First-principles data

r2SCAN+rVV10 predicts that Cs₆Au₃Br₂Cl [C2/m, No. 12] has a hull distance of 78 meV per atom, an atomization energy per atom of 2.86 eV per atom, a ρ_calc of 4.83 g cm⁻³ and a formation energy per atom including spin-orbit coupling of -1.126 eV per atom.